DFT results

Q: What does PET-MAD, by classical dynamics at 300 K give for Y5Hf3N8 [R-3m, #166] (temperature: 1600)?
A: The linear thermal expansion at 300 K in dynamics under a universal potential is 9.5 10⁻⁶/K.

Q: What does PET-MAD, by classical dynamics at 300 K give for Al4B6O15 [R3, #146] (temperature: 1600)?
A: The linear thermal expansion at 300 K in dynamics under a universal potential is 7.9 10⁻⁶/K.

Q: What does PET-OMat, by classical dynamics at 300 K give for huebnerite manganese(II) tungstate (temperature: 1600)?
A: The linear thermal expansion at 300 K in dynamics under a universal potential is 9.7 10⁻⁶/K.

Q: What does PET-MAD, by classical dynamics at 300 K give for Hf4N3 [R-3m, #166] (temperature: 1600)?
A: The linear thermal expansion at 300 K in dynamics under a universal potential is 9.0 10⁻⁶/K.